{"formula": "tetragonal AuAgSn", "sg": "P4/nmm, No. 129", "xc": "MS0", "atomic volume [Å³ per atom]": 20}
{"formula": "Zn3CdGa2P2N8", "sg": "P1", "xc": "r2SCAN+SOC", "ΔHf [eV/atom]": -0.5}
{"formula": "orthorhombic ordered ScOCl₀.₅Br₀.₅", "sg": "Pmm2, No. 25", "xc": "LDA", "atomic volume [Å³ per atom]": 18}
{"formula": "Ba2CuAgCd2S5", "sg": "Cm", "case": "+1.5% biaxial strain in the (001) plane", "xc": "HSE", "atomic volume [Å³ per atom]": 24}
{"formula": "orthorhombic AuSb₂", "sg": "Pnnm, No. 58", "observed": "AuSb2 (C2): band gap 0 eV (a metal, no gap)", "xc": "HSE", "calculated band gap Eg [eV]": 0.0}
{"formula": "Mo3SnS7Se", "sg": "P3m1", "xc": "rVV10", "ΔHf [eV/atom]": -0.7}
{"formula": "orthorhombic Rb₂MgICl₃", "sg": "Immm, No. 71", "xc": "GGA-PBEsol", "CBM effective mass [m_e]": 0.37}
{"formula": "monoclinic Ge₂BiSbTe₅", "sg": "Cm, No. 8", "xc": "LAK", "calculated band gap Eg [eV]": 0.0}